DFT results

single H₂S molecule on free-standing graphene with a 6-atom ring vacancy, at the physisorption minimum by HSE06-D3(BJ) on r2SCAN+rVV10 geometries (remark: the molecule can also react with the sheet) => m_opp,max within the PAW sphere 0.58 μ_B, maximum local moment magnitude, PAW-sphere integrated 0.58 μ_B
hexagonal Ti (P6₃/mmc), Cl trapped at a vacancy, chlorine uptake from HCl with H₂ evolution, at a site bordered by 5 Ti, counting the cost of creating the vacancy by RPBE on rescaled r2SCAN geometries (remark: not checked against measurements) => E_sol (no ZPE) 1.83 eV, energy of solution corrected for zero-point vibrations using r2SCAN frequencies 1.83 eV